Calculations on silicon-site vanadium in TiSi$_2$ (Cmcm, orthorhombic) (most stable of the symmetry-inequivalent sites) with RPBE on r²SCAN geometries (remark: not checked against measurements) yield a solution energy (against bulk V and bulk Si) of 0.54 eV.
With r2SCAN, we obtain for Nb on Ba's site in rhombohedral BaTiO3 (R3m) (remark: the spin is unsure) a unpaired electrons (charge +3) of 0.0, a unpaired electrons (charge +2) of 1 and a local moment on the Nb atom (charge +2, in its PAW sphere) of 0.70 μB.
Calculations on the F-43m SiGe host with vanadium incorporated at 3.12% of the silicon lattice positions (7.3×10²⁰ cm⁻³) (long-range-ordered alloy, regularly spaced neutral dopants, constrained to the pristine r2SCAN cell, no SO coupling) with LAK on r²SCAN geometries (remark: the same calculation in HSE06 missed its lab check) yield a calculated change in the band gap (undoped host with as many holes in jellium) of 0.015 eV, an optical effective mass (undoped host with as many holes in jellium) of 0.335 m_e and a unscreened plasma energy (undoped host with as many holes in jellium) of 1.74 eV.
Calculations on O on As's site next to Sn on Ga's site in zinc-blende GaAs (F-43m) (charge +1, spin 1/2, about C3v symmetry, nucleus: Ga with 4 As at 2.45 to 2.46 Å, 8.11 Å from the atom with the most spin, mean of 3 alike) with HSE06 (remark: this charge is never the stable one; the isotropic part lacks core polarization) yield an isotropic ⁶⁹Ga hyperfine coupling a of 10.7 MHz and an axial ⁶⁹Ga hyperfine coupling b (A∥ = a + 2b) of 1.50 MHz.
With harmonic transition-state theory on RPBE//rev-vdW-DF2, we obtain for the reaction Ru(tmm)(CO)3* → Ru(CH2C(CH)CH2)(CO)3* + H* on Ru(0001) precovered with 7.5 CO per nm² (1.59 nm² cell, tmm: trimethylenemethane) (remark: may be too fast, as any rise to the separated fragments isn't counted) a log10 of the reaction probability per collision from the gas (300 °C, if the layer doesn't block it) of -22.0.
With LAK on r²SCAN geometries, we obtain for a Ga atom (bonded to 5 O at 1.87 to 2.09 Å) in a-In–Ga–Zn–O with cation ratio In:Ga:Zn = 1:4:1 (quenched structure 8, no defects) (remark: such values missed their lab check; a learned potential made the glass) a quadrupole coupling C_Q of ⁷¹Ga of -11.4 MHz.
Calculations on thermal ALD of HfSi on Si-terminated HfSi(210) (axes b < c < a) from Hf(CH3O)(MeCp)2(CH3), then SiHCl3, then H2 (doses: 10 Pa for 2 s then 100 Pa for 10 s then 100 Pa for 10 s, with 5 s purges) with a mean-field microkinetic model on r²SCAN+rVV10//rev-vdW-DF2 (worse than guessing on published processes) (remark: this model missed its lab check; the model has no sink for the precursor's carbon, so any that stays limits growth; some by-products' volatility is assumed; no growth of HfSi, with solid SiC favoured; that may be false, as this functional puts deposition too far uphill; not yet steady) yield a net Hf growth per cycle (200 °C) of 0.00 atoms/nm² and a net Si growth per cycle (200 °C) of 0.00 atoms/nm².
Calculations on an O atom (neighbours Ga at 1.91 Å (which has 5 O), In at 2.07 Å (5 O), In at 2.15 Å (7 O)) in amorphous indium gallium oxide with an atomic In:Ga ratio of 1:2 (pristine, quenched model 3, 1 eV broadening, energies calibrated against the measured ZnO peak) with r²SCAN with half a core hole (remark: such values missed their lab check; a learned potential made the glass) yield an onset of the O K-edge absorption (where the cross-section reaches 0.25 Mb) of 531.69 eV, a centroid of the O K-edge absorption (over 528 to 548 eV) of 538.93 eV, a peak energy of the O K-edge absorption (1st of 3 peaks) of 533.6 eV, a peak energy of the O K-edge absorption (2nd of 3 peaks) of 536.2 eV and a peak energy of the O K-edge absorption (3rd of 3 peaks) of 538.4 eV.
With r²SCAN on HSE06 geometries, we obtain for the (Al$_\text{Hf}$–La$_\text{Zr}$) defect complex in ordered Hf$_{0.5}$Zr$_{0.5}$O$_2$ (Pc, monoclinic) (polar orthorhombic phase, Hf and Zr in alternate (001) planes, charge -1, spin 1/2, about C1 symmetry, nucleus: La with 8 O at 2.32 to 2.75 Å, part of the defect, 2.5 Å from the atom with the most spin) (remark: this charge is never the stable one) a net spin on the atom (in its Voronoi cell) of 0.013 electrons.
Calculations on an O atom (bonded to 2 O) of intact adsorbed O3 on adsorbate-free β-Si$_3$N$_4$(10$\bar{1}$0) (adsorbed at an areal density of 0.76/nm²) with r²SCAN ΔSCF on r²SCAN+rVV10 geometries (remark: its lab check passed, but had no case like this; a bond of the surface opens; less sure, as electrons probably drifted into a level that the hole pulls down) yield a core-level O 1s binding energy (from the vacuum level of the adsorbate-free surface, calibrated to one measured line) of 540.24 eV.
Calculations on the reaction Si2Cl6* → SiCl2SiCl3* + Cl* on Si-terminated CoSi2(111) precovered with 2.7 Me-amd per nm² (1.49 nm² cell, Me-amd: N,N'-dimethylacetamidinate) with r²SCAN+rVV10//rev-vdW-DF2 (remark: the same calculation in rev-vdW-DF2 missed its lab check on clean surfaces' barriers; the layer has a lower arrangement that the search missed; the barrier may be too low, as DFT didn't follow the whole path) yield an activation barrier from the adsorbed reactant of 0.56 eV and an energy of the transition state relative to the gas-phase reactant of -0.06 eV.
Calculations on an H atom (neighbours Ga at 1.58 Å (which has 3 O), Zn at 1.89 Å (4 O); nearest O at 2.71 and 2.74 Å) at an O vacancy holding one H (charge -1; as H on metal; the missing O was bonded to 1 Ga and 3 Zn; nearest metals Zn at 1.7 Å, Ga at 2.1 Å, Zn at 2.5 Å, Zn at 2.8 Å and In at 2.8 Å) in a-In–Ga–Zn–O with cation ratio In:Ga:Zn = 2:1:2 with HSE06 on r²SCAN geometries (remark: such values missed their lab check, which had only other elements; a learned potential made the glass; it may ionize in a larger cell; metals trap two of the electrons, and in HSE06 such forms are almost never as stable as charge +1) yield a quadrupole coupling C_Q of ²H of 0.083 MHz and a field-gradient asymmetry η of 0.18.
Calculations on thermal-mode ALD of RuAl, step 1 Ru(CO)$_5$, step 2 AlH(CH$_3$)$_2$, on the RuAl(110) growth surface with both Al and Ru in the terminating layer (doses: 10 Pa for 2 s then 100 Pa for 10 s, with 5 s purges) with a mean-field microkinetic model on RPBE//rev-vdW-DF2 (worse than guessing on published processes) (remark: this model missed its lab check; growth from the precursor alone may be false; the model has no sink for the precursor's carbon, so any that stays limits growth; saturation is unsure, as dense layers rebuild the surface; unlimited, CVD-like growth from an endless supply of gas, off the film's composition, with solid C favoured; not yet steady) yield a net Al growth per cycle (100 °C) of 0.0098 atoms/nm² and a net Ru growth per cycle (100 °C) of 11 atoms/nm².
With r²SCAN+rVV10, we obtain for the reaction Cu(CNCH3)* + CNCH3(g) → Cu(CNCH3)2* at a top Cu atom (originally bonded to 4 Cl) on CuCl2(001) (1.67 nm² cell) (remark: not checked against measurements; a lower magnetic state may exist; a state may be metastable; a structure isn't fully relaxed; another spin state is close in energy; includes a change of distant moments; its electronic state is in doubt) a reaction energy of the ligand's uptake of -0.74 eV.
Calculations on a shorted capacitor of polar (Pca21) Hf0.5Zr0.5O2 (001) between Si-ended CoSi2(001) electrodes (8 cation planes thick, ordered alloy, fluorite-type CoSi2 strained to fit the film, abrupt single-domain model, polarization counted from cubic fluorite, with 1 O added for each outermost cation at its top interface, polarized toward the top interface) with PBEsol on r²SCAN+rVV10 geometries (remark: not checked against measurements; the electrode is strained by up to 5.1%; an electrode reconstructed) yield a shift of the top interface's electron barrier from the stoichiometric interface's of -0.32 eV.
With HISS, we obtain for an O-Hf2 dangling bond near the amorphous-HfO$_2$/monolayer-MoS$_2$ heterointerface (1.4 Å into the amorphous HfO2 from interface 2, total charge 0, reaction: O-H + H′2 → O-H′ + HH′) (remark: one path at one site in one model; not checked against measurements) an energy of the initial state relative to the neutral passivated site alone and H2 in the gas of 0.26 eV, an energy of the transition state relative to the neutral passivated site alone and H2 in the gas of 1.67 eV and an energy of the final state relative to the neutral passivated site alone and H2 in the gas of 0.24 eV.
With rev-vdW-DF2, we obtain for an ordered monolayer of the thiol C4H10S (R-SH → RS* + ½ H2, R = butyl) on pristine (111) facet of Al (surface density 4.84 molecules per nm², 1 in each cell) (remark: this kind of calculation missed its lab check; such tilts were far too large) a tilt of the tails from the surface normal of 35 degrees.
Calculations on an O atom (bonded to 2 Al at 1.73 Å and 1 Zn at 1.94 Å; bonded to the added Zn; 3.7 Å into the amorphous Al2O3 from the interface) at Zn on Al's site (charge -1; 5.2 Å into the amorphous Al2O3 from the interface) in a stack of non-crystalline Al$_2$O$_3$ layer over a non-crystalline InGaZn$_4$O$_7$ underlayer with r²SCAN ΔSCF on HSE06 geometries (remark: atoms' shifts narrowly missed their lab check; one small model of the interface) yield a core-level O 1s binding-energy shift (relative to the mean line inside the amorphous Al2O3 without the defect) of -0.68 eV.
With HSE06//r²SCAN+rVV10, we obtain for the removal of one surface atom as SiCl3(g) on initially bare Si(111), with adatoms and rest atoms (2×2), after adsorbing 15.6 Cl per nm² (1.53 nm² cell) (remark: not checked against measurements; a rebuilt layer, which a real surface needn't reach; an upper bound) a removal energy (at the easiest site found, with any ligands taken from the surface) of 1.52 eV.
Calculations on an O atom (bonded to 1 In and 2 Ga; 2.79 Å from the defect) at an O vacancy holding two H (charge 0; as two H on metals; the missing O was bonded to 1 In, 2 Ga and 1 Zn; nearest metals Ga at 2.0 Å, Ga at 2.2 Å, In at 2.3 Å, Zn at 2.8 Å and Ga at 3.4 Å) in amorphous In-Ga-Zn oxide (In:Ga:Zn = 2:3:1) with r2SCAN (remark: such values missed their lab check; a learned potential made the glass) yield a quadrupole coupling C_Q of ¹⁷O of 6.14 MHz and a field-gradient asymmetry η of 0.40.
With ωB97M-V//ωB97X-D3(BJ), we obtain for gaseous TeMe(NEt2) (name: (diethylamido)(methyl)tellurium) (remark: the ion is at best metastable) a change in the cation's energy on relaxing from the neutral's geometry of -0.75 eV.
Calculations on the elementary step MoOCl$_4$* → MoCl$_4$* + O* on CH$_3$-covered Mo(321) with 7.2 preadsorbed CH$_3$ per nm² (supercell area of 1.11 nm²) with harmonic transition-state theory on rev-vdW-DF2 (remark: this method missed its lab check on clean surfaces' barriers; the layer rearranges into a higher form than its reference, and a lower one may exist; the barrier may be too high, as the path starts above the reactants' lowest state; the search may have missed a lower arrangement of the layer; may be too fast, as any rise to the separated fragments isn't counted) yield a log10 of the forward rate constant in s⁻¹ (200 °C) of -1.9, a log10 of the forward rate constant in s⁻¹ (300 °C) of 0.8 and a log10 of the forward rate constant in s⁻¹ (400 °C) of 2.8.
With r2SCAN, we obtain for P_Al at the CSL interface between Al$_3$Sc(111) and wurtzite AlN(000$\bar{1}$) with N termination of the AlN (substitution at the most open Al site, coverage one solute per 1.16 nm², 4 and 13 surface cells matched, relative rotation 13.9°, AlN strained 3.2% and 3.2%) (remark: not checked against measurements; an idealized interface, with no sites tried inside the AlN; the solute relaxes over 1 Å off that site) a segregation energy from a substitutional site in bulk Al3Sc (negative if bound) of -0.88 eV.
Calculations on S trapped at a vacancy of Al in PtAl2 (Fm-3m) (S next to 4 Pt and 6 Al) with r2SCAN yield a shortest S-Pt distance of 2.56 Å, a shortest S-Al distance of 3.01 Å and a distance of S from the nearest ideal Al site (a vacated one) of 0.00 Å.